DFT results

brownmillerite In2Sr2O5 (Ima2, No. 46), (100) biaxial strain, ε = -2.4% by PBEsol => energy relative to the unstrained cell 9.333 meV/atom, mean in-plane stress, positive in tension -4.069 GPa
In4NPAs2 (R3m, No. 160), -2% uniaxial strain parallel to [1-100] by r2SCAN => lowest optical phonon at the zone centre (negative if imaginary) 34.56 cm⁻¹